## BaCa2O3 (Immm)
DFT (LDA) results
remark: doubtful
directionally averaged hole effective mass (harmonic mean): 0.801 m_0